DFT results

When AlIn$_{2}$As$_{3}$(100) surface (I-4m2) (6.3 Å thick) is calculated with r2SCAN meta-GGA, the electron affinity is 4.61 eV. When the (110) surface of RuNiAgAl2 (I4mm) (8.4 Å film) is calculated with DFT (PBE), the work function is 4.79 eV.